DFT results

r²SCAN molecular dynamics run on SiC in P63mc, recoiling C atom, 4H polytype, on one of the polytype's inequivalent sites, bonded to 4 Si, 192-atom cell at 0 K, kicked about 3° off [0001], 68° from pointing at a bonded neighbour, on a line that passes 0.2 Å from the Si atom 3.1 Å ahead finished: max. KE of any other atom (E_PKA = 35.7 eV) = 14.1 eV, max. KE of any other atom (E_PKA = 42.8 eV) = 19.2 eV, max. KE of any other atom (E_PKA = 51.4 eV) = 25.2 eV, max. KE of any other atom (E_PKA = 61.6 eV) = 32.4 eV, max. KE of any other atom (E_PKA = 74 eV) = 41.0 eV, max. KE of any other atom (E_PKA = 88.7 eV) = 50.1 eV
r²SCAN molecular dynamics run on BN, N PKA, hexagonal BN structure, bonded to 3 B, 192-atom cell at 0 K, at r2SCAN+rVV10's lattice, kicked about 3° off [0001], 88° from pointing at a bonded neighbour, on a line that passes 0.2 Å from the B atom 3.2 Å ahead finished: max. KE of any other atom (E_PKA = 32.6 eV) = 10.0 eV, max. KE of any other atom (E_PKA = 35.7 eV) = 12.4 eV
r²SCAN molecular dynamics run on cubic GaSb in F-43m, Sb PKA, PKA bonded to 4 Ga, 144-atom supercell, T = 0 K, recoil about 3° off [100] and 52° from the direction to a bonded neighbor, impact parameter 2.0 Å with the Ga atom 4.7 Å ahead finished: max. KE of any other atom (E_PKA = 6.91 eV) = 0.8 eV, max. KE of any other atom (E_PKA = 8.29 eV) = 1.2 eV, max. KE of any other atom (E_PKA = 9.95 eV) = 1.5 eV, max. KE of any other atom (E_PKA = 11.9 eV) = 2.7 eV, max. KE of any other atom (E_PKA = 13.1 eV) = 2.3 eV, max. KE of any other atom (E_PKA = 14.3 eV) = 1.2 eV